1. monoclinic Cr$_2$O$_{13}$P$_4$ [No. 14]: r²SCAN+U exothermicity of the reaction with ice 0.56 eV per molecule